At the DFT (PBEsol) level, In4NP2As (I-42m) (remark: doubtful: a label or description may not fit the structure that was computed) shows an energy difference ΔE with respect to the Pmm2 arrangement having 29% dissimilar-atom pairs of -23.54 meV per atom.